{"formula": "tetragonal NiCu₂H", "sg": "P4/nmm", "xc": "DFT-r2SCAN", "computed band gap Eg [eV]": 0.0}
{"formula": "CrP3O9", "sg": "Cc", "xc": "r2SCAN+U+rVV10", "computed band gap Eg [eV]": 3.6}